Calculated properties

Sc7InN8 (P4/mmm) / GGA-PBEsol / elastic stiffness coefficient c33: 385.3 GPa / elastic stiffness coefficient c44: 155.4 GPa / Poisson's ratio (Hill): 0.206
SrPbHf2O6 (Amm2), In-for-Pb substitution, 1 in every 4 substituted / GGA-PBEsol / net magnetic moment of the simulation cell (spin only): 1 μB / maximum local spin moment: 0.203 μB